At the r²SCAN level, an O atom (bonded to 1 In and 2 Ga; 2.76 Å from the defect) at an O vacancy (charge 0; the missing O was bonded to 1 Ga and 2 Zn; nearest metals Zn at 1.4 Å, Zn at 1.6 Å, Ga at 1.6 Å, Zn at 3.5 Å and Ga at 3.6 Å) in InGaZnO<sub>4</sub> (amorphous, low density, 5.24 g/cm³) (remark: not checked against measurements; a learned potential made the glass; with the core hole its sign may differ) shows an O 1s binding energy shift without final-state effects, relative to the O average in the defect-free film of -0.61 eV and an O 1s BE shift (initial state only, same atom, defective minus pristine) of -0.03 eV.
At the r²SCAN level, an O atom (bonded to 3 In and 1 Zn; 3.69 Å from the defect) at an O vacancy (charge 0; the missing O was bonded to 2 In, 1 Ga and 1 Zn; nearest metals Ga at 1.6 Å, In at 1.8 Å, Zn at 2.3 Å, In at 2.7 Å and In at 3.5 Å) in amorphous InGaZnO_x (In/Ga/Zn molar ratio 5/1/6) (remark: not checked against measurements; a learned potential made the glass; with the core hole its sign may differ) shows an O 1s binding energy shift without final-state effects, relative to the O average in the defect-free film of 0.04 eV and an O 1s BE shift (initial state only, same atom, defective minus pristine) of 0.00 eV.
At the r²SCAN level, an O atom (bonded to 1 Ga and 2 Zn; to 1 Ga and 3 Zn without the defect; 2.74 Å from the defect) at an O vacancy (charge 0; the missing O was bonded to 1 Ga and 2 Zn; nearest metals Ga at 1.6 Å, Zn at 1.6 Å, Zn at 2.8 Å, Zn at 3.0 Å and Zn at 3.3 Å) in amorphous InGaZnO_x (In/Ga/Zn molar ratio 2/1/1) (remark: not checked against measurements; a learned potential made the glass; with the core hole its sign may differ) shows an O 1s binding energy shift without final-state effects, relative to the O average in the defect-free film of -0.10 eV and an O 1s BE shift (initial state only, same atom, defective minus pristine) of 0.02 eV.
At the r²SCAN level, an O atom (bonded to 4 In; 2.99 Å from the defect) at an O vacancy (charge 0; the missing O was bonded to 3 In and 1 Zn; nearest metals In at 1.8 Å, Zn at 1.8 Å, In at 2.5 Å, In at 3.1 Å and Zn at 3.6 Å) in amorphous InGaZnO_x (In/Ga/Zn molar ratio 4/2/3) (remark: not checked against measurements; a learned potential made the glass; with the core hole its sign may differ) shows an O 1s binding energy shift without final-state effects, relative to the O average in the defect-free film of 0.19 eV and an O 1s BE shift (initial state only, same atom, defective minus pristine) of 0.07 eV.
At the r²SCAN level, an O atom (neighbours Zn at 2.05 Å (which has 4 O), In at 2.11 Å (4 O), Zn at 2.14 Å (5 O), Zn at 2.14 Å (5 O); 2.36 Å from the defect) at an O vacancy holding one H (charge -1; as H on metal; the missing O was bonded to 3 In and 1 Zn; nearest metals In at 1.7 Å, In at 2.3 Å, In at 2.5 Å, In at 2.5 Å and Zn at 3.5 Å) in a-InZnO (In:Zn = 1:1) (remark: not checked against measurements; a learned potential made the glass; it may ionize in a larger cell; metals trap two of the electrons, and in HSE06 such forms are almost never as stable as charge +1; without the cell's charged background, about 0.2 eV higher per unit of positive charge; with the core hole its sign may differ) shows an O 1s binding energy shift without final-state effects, relative to the O average in the defect-free film of -1.04 eV and an O 1s BE shift (initial state only, same atom, defective minus pristine) of -0.98 eV.
At the r²SCAN level, an O atom (bonded to 2 Ga and 1 Zn; 3.96 Å from the defect) at an O vacancy (charge 0; the missing O was bonded to 1 In and 2 Ga; nearest metals In at 1.6 Å, Ga at 1.7 Å, Ga at 2.1 Å, Ga at 3.5 Å and Ga at 3.7 Å) in amorphous InGaZnO_x (In/Ga/Zn molar ratio 1/2/1) (remark: not checked against measurements; a learned potential made the glass; with the core hole its sign may differ) shows an O 1s binding energy shift without final-state effects, relative to the O average in the defect-free film of -0.17 eV and an O 1s BE shift (initial state only, same atom, defective minus pristine) of 0.05 eV.
At the r²SCAN level, an O atom (bonded to 1 Ga and 3 Zn; 2.56 Å from the defect) at interstitial H (charge -1; as a hydroxyl; nearest metals Ga at 2.3 Å, Zn at 2.4 Å, Zn at 2.5 Å, Zn at 2.5 Å and In at 3.1 Å) in amorphous InGaZnO_x (In/Ga/Zn molar ratio 1/1/2) (remark: not checked against measurements; a learned potential made the glass; it may ionize in a larger cell; metals trap two of the electrons, and in HSE06 such forms are almost never as stable as charge +1; without the cell's charged background, about 0.2 eV higher per unit of positive charge; with the core hole its sign may differ) shows an O 1s binding energy shift without final-state effects, relative to the O average in the defect-free film of 0.20 eV and an O 1s BE shift (initial state only, same atom, defective minus pristine) of 0.28 eV.
At the r²SCAN level, an O atom (bonded to 3 Ga; to 2 In and 2 Ga without the defect; 2.80 Å from the defect) at interstitial H (charge -1; as a hydroxyl; nearest metals Ga at 2.5 Å, In at 2.6 Å, Ga at 2.7 Å, In at 2.7 Å and In at 3.5 Å) in a-InGaO (In:Ga = 1:2) (remark: not checked against measurements; a learned potential made the glass; metals trap two of the electrons, and in HSE06 such forms are almost never as stable as charge +1; includes a lasting rearrangement of the glass; without the cell's charged background, about 0.2 eV higher per unit of positive charge; with the core hole its sign may differ) shows an O 1s binding energy shift without final-state effects, relative to the O average in the defect-free film of -0.01 eV and an O 1s BE shift (initial state only, same atom, defective minus pristine) of -0.03 eV.